First-principles data

compound, symmetry, case, functional, result
Ni-Cu-Al compound Ni2Cu2Al3, I4mm, "(001) biaxial strain, ε = +1.2%", rev-vdW-DF2, D(E) averaged from about 0.2 eV below to about 0.2 eV above E_F 0.334 states/eV per atom
TiNbSi2As2, P4mm, -, r2SCAN, D(E) averaged from about 0.2 eV below to about 0.2 eV above E_F 0.293 states/eV per atom; shear modulus (VRH average) 105.5 GPa; VRH Young's modulus 255.4 GPa; elastic stiffness coefficient c11 281.0 GPa; elastic stiffness coefficient c12 85.71 GPa; elastic stiffness coefficient c13 71.22 GPa
V-Cu compound VCu3, Pm-3m, -, MVS, D(E) averaged from about 0.2 eV below to about 0.2 eV above E_F 0.539 states/eV per atom; ⟨v_F⟩ 4.130 10⁵ m/s; spin polarization near the Fermi level -10.65 %; maximum atom-resolved spin moment 2.211 μB
strontium platinum tin germanide (SrPtSn2Ge), I4mm, in the SrNiSn2Ge lattice, PBEsol, D(E) averaged from about 0.2 eV below to about 0.2 eV above E_F 0.257 states/eV per atom; shear modulus (VRH average) 35.05 GPa; VRH Young's modulus 94.69 GPa; elastic stiffness coefficient c11 150.7 GPa; elastic stiffness coefficient c12 69.19 GPa; elastic stiffness coefficient c13 90.61 GPa
nickel hafnium germanide (Ni2HfGe2), I4/mmm, -, PBEsol, D(E) averaged from about 0.2 eV below to about 0.2 eV above E_F 0.557 states/eV per atom
Ni5AlAs, P4/mmm, -, LAK, D(E) averaged from about 0.2 eV below to about 0.2 eV above E_F 0.204 states/eV per atom
manganese cobalt silicide (Mn2CoSi), F-43m, -, r2SCAN, D(E) averaged from about 0.2 eV below to about 0.2 eV above E_F 0.852 states/eV per atom; ⟨v_F⟩ 3.007 10⁵ m/s; spin polarization near the Fermi level -55.79 %; maximum atom-resolved spin moment 3.543 μB
Nb-Rh compound NbRh, P2/m, -, r2SCAN, D(E) averaged from about 0.2 eV below to about 0.2 eV above E_F 0.973 states/eV per atom